vacant O site in amorphous InGaZnO4 (3 K/ps quench), 168-atom sample no. 8, Fermi level at the conduction band minimum, against ½O2 / DFT-r2SCAN (remark: a learned potential made the glass; not checked against measurements; corrected for the glass's own relaxation) / lowest formation energy plus long-range migration barrier (charge +2) 3.63 eV
an O vacancy in amorphous In-Ga-Zn oxide (In:Ga:Zn = 3:2:1), 174-atom sample no. 8, Fermi level at the conduction band minimum, against ½O2 / DD-PBE0 (remark: a learned potential made the glass; not checked against measurements) / lowest formation energy plus long-range migration barrier (charge +2) 4.25 eV